Computed values

| formula | space group | system | theory | remark | result | measured |
|---|---|---|---|---|---|---|
| Li3VSe4 | P-43m, No. 215 | - | HSE06 hybrid DFT | - | theoretical E_g 2.55 eV | - |
| As4S3O | P1 | - | PET-OMAD-S+D3(BJ) (machine-learned potential) | without LO-TO splitting | maximum zone-center phonon frequency (no LO-TO splitting) 513 cm^-1 | - |
| KNbO3 | Amm2 | +2.4% biaxial strain in the (001) plane | DFT (PBEsol) | - | lowest optical phonon frequency at Γ (imaginary shown as negative) -226.2 cm^-1; mean electronic dielectric constant ε_∞ 5.573; directionally averaged long-wavelength refractive index 2.361 | unstrained KNbO3 (Amm2): electronic permittivity = 4.69, refractive index = 2.33 (at 633 nm) |
| Ca2Si | Fm-3m | +3% uniaxial strain along [001] | PET-MAD-S 1.6 (machine-learned potential) | - | total energy per atom referenced to zero strain 7.333 meV atom⁻¹; uniaxial stress (tension positive) 2.560 GPa | - |
| GeBi2Se4 | R-3m, No. 166 | at 1.5 GPa | DFT-LDA | without LO-TO splitting | maximum zone-center phonon frequency (no LO-TO splitting) 190 cm^-1 | - |
| In3GaAs3Sb | Cm, No. 8 | - | AM05 | - | theoretical E_g 0.00 eV | - |
| Pt5Pd | P2/m, No. 10 | - | r2SCAN meta-GGA | - | density of states within about 0.4 eV of the Fermi energy 1.460 states/eV per atom | - |
| Sr2Ir3Ge | R-3m, No. 166 | - | SevenNet-l3i5 (machine-learned potential) | - | cell volume per atom 19.5 Å³ per atom | - |
| MnPd2PtO6 | Cmmm, No. 65 | +0.75% biaxial strain in the (001) plane | HSE06 hybrid DFT | - | net spin moment 0.50 μB/atom | - |
| Cu6ZnAl | P-6m2, No. 187 | - | PET-OMAD-S (machine-learned potential) | - | Hill shear modulus 53.52 GPa; isotropic Young's modulus in the Voigt–Reuss–Hill (VRH) scheme 142.2 GPa; elastic tensor component C11 215.5 GPa; elastic tensor component C12 116.0 GPa; elastic tensor component C13 82.70 GPa; elastic tensor component C33 247.4 GPa | - |
| Mg5TiGa2 | C222, No. 21 | - | r2SCAN meta-GGA | - | mass density 3.317 g/cc; mean NN distance 2.932 Å; a-axis length 6.025 Å; lattice constant b 8.528 Å; length of lattice vector c 6.019 Å; mean distance between the gallium site and the 12 closest atoms 3.014 Å | - |
| NaCaScF6 | P3, No. 143 | - | r2SCAN meta-GGA | - | lowest optical phonon frequency at Γ (imaginary shown as negative) 61.63 cm^-1; mean electronic dielectric constant ε_∞ 2.426; directionally averaged long-wavelength refractive index 1.558; signed birefringence (n_ε − n_ω) 0.035 | - |
| LiPtH | P4/mmm, No. 123 | - | PET-OMat-S (machine-learned potential) | - | lowest optical phonon frequency at Γ (imaginary shown as negative) -275.9 cm^-1 | - |
| Hf4AsGeN2 | P-6m2, No. 187 | - | WC | - | density of states within about 0.2 eV of the Fermi energy 0.284 states/eV per atom | - |
| Pt5Au | P4/mmm, No. 123 | - | TPSS | - | cell volume per atom 15.7 Å³ per atom | - |
| InB4N2As3 | R3m, No. 160 | - | SevenNet-0 (machine-learned potential) | - | lowest optical phonon frequency at Γ (imaginary shown as negative) -83.47 cm^-1 | - |
| CdMg3O4 | Cmmm | - | vdW-DF-cx | doubtful | m_h* (harmonic average over directions) 1.054 m_0 | - |
| Ta2Zr2MoP5 | P-6m2, No. 187 | - | DFT (PBEsol) | - | resistivity ρ at 300 K 69.4 uOhm cm | - |
| NbRuBi | F-43m, No. 216 | - | PET-OMat-S+D3(BJ) (machine-learned potential) | - | ΔE_f -0.01 eV/atom | - |
| GePb2Te3 | P-3m1 | at 2 GPa | HSE06 hybrid DFT | - | theoretical lowest direct band-gap energy E_dir 0.927 eV | - |
| YNiB2 | Amm2, No. 38 | +0.75% uniaxial strain along [100] | HSE06 hybrid DFT | - | lowest optical phonon frequency at Γ (imaginary shown as negative) 142.6 cm^-1 | - |
| SrGa4S7 | C2/c, No. 15 | - | DFT (PBEsol) | - | ΔE_f -0.95 eV/atom | - |
| ZrSi2 | P2_1/m, No. 11 | - | r2SCAN meta-GGA | - | density of states within about 0.4 eV of the Fermi energy 0.268 states/eV per atom | - |
| V4ZnC2Sb | P-6m2, No. 187 | - | r2SCAN meta-GGA | doubtful | ab-plane electron-phonon resistivity at room temperature 114.5 uOhm cm; ρ_c (phonon-limited, 300 K) 129.1 uOhm cm; λ_ep 1.053; mean free path of electrons at room temperature 1.431 nm | - |